Simulation summary

Cr2MoO9 (space group Cmmm) by MACE-MPA-0 (machine-learned potential) => lowest optical phonon at the zone centre (negative if imaginary) -428.0 cm⁻¹
Al4P3As (space group Pm) by LDA => computed band gap 1.6 eV